Computed values

ZrO2 (polar orthorhombic, No. 29) doped with Sr and Ta on 3.12% and 6.25% of the cation sites respectively, stress-free, one quasi-random Zr29Ta2SrO64 cell, uniform polarization reversal through the tetragonal structure by HSE06 on r2SCAN+rVV10 geometries (remark: not checked against measurements) => ferroelectric switching energy barrier 38.6 meV per formula unit
gallium-doped wurtzite ZnO (12.5% of the cation sites) with 6.25% compensating cation vacancies, stress-free, one quasi-random Zn39Ga6O48 cell, lowest unconstrained path found for polarization reversal in 48 formula units by HSE06 on r2SCAN+rVV10 geometries (remark: not checked against measurements) => ferroelectric switching energy barrier 45.0 meV per formula unit